Simulation summary

cubic NaScZr2O6 in Fm-3m by MACE-MPA-0 (machine-learned potential) -> K_0 157 GPa
rhombohedral La2TiFeO6 in R-3, (0001) biaxial strain, ε = +1% by DFT-PBEsol -> theoretical bandgap energy 0.00 eV
WSe2, atomically thin sheet, strained -0.5% along both in-plane axes by DFT (r2SCAN) -> ionization energy 5.32 eV
TiSe2, sheet by revPBE -> DOS near E_F (about ±0.2 eV) 0.236 states/eV per atom